Simulation summary

| Compound | Case | Method | Remark | Transition level above valence band of monoclinic ZrO2 (+1/-1) [eV] |
|---|---|---|---|---|
| H_i near the m-ZrO$_{2}$(001)/a-SiO$_{2}$ interface | 4.7 Å into the monoclinic ZrO2 from interface 1, bonded to 1 O at charge +1, bonded to 3 Zr at charge -1 | r²SCAN | one site in one model; the same calculation in HSE06 missed its lab check | 3.20 |